Computed values

formula; space group; functional; remark; hole effective mass (harmonic mean over directions) [m0]
Sn₂LaKO₆; P4/mmm; vdW-DF-cx; doubtful; 2.381